DFT results

Co6Ni8Pt (R-3) | r2SCAN meta-GGA | calculated band gap in the presence of spin-orbit coupling: 0.00 eV
AuAsSe (P1, #1) | HSE06 hybrid DFT | calculated band gap in the presence of spin-orbit coupling: 0.00 eV
Zr3NiPdPtAl3 (P-6) | r2SCAN meta-GGA | calculated band gap in the presence of spin-orbit coupling: 0.00 eV
Mg6AuGa2 (P-62m, #189) | r2SCAN meta-GGA | calculated band gap in the presence of spin-orbit coupling: 0.00 eV
Ba4Pa3VO12 (Im-3m) | r2SCAN meta-GGA | calculated band gap in the presence of spin-orbit coupling: 0.00 eV
Cu2AuIn4 (R-3m, #166) | r2SCAN meta-GGA | calculated band gap in the presence of spin-orbit coupling: 0.00 eV
CaZrPt2As2 (P6_3/mmc, #194) | HSE06 hybrid DFT | calculated band gap in the presence of spin-orbit coupling: 0.00 eV
TaPtSe5 (Cmcm, #63) | HSE06 hybrid DFT | calculated band gap in the presence of spin-orbit coupling: 0.00 eV
WMoCo2P4 (P-6m2, #187) | HSE06 hybrid DFT | calculated band gap in the presence of spin-orbit coupling: 0.00 eV
Ni15PtAl4 (P4/mmm, #123) | r2SCAN meta-GGA | calculated band gap in the presence of spin-orbit coupling: 0.00 eV
NiIrSn2 (Pnnm, #58) | r2SCAN meta-GGA | calculated band gap in the presence of spin-orbit coupling: 0.00 eV
W2Co3P (P6_3/mmc, #194) | r2SCAN meta-GGA | calculated band gap in the presence of spin-orbit coupling: 0.00 eV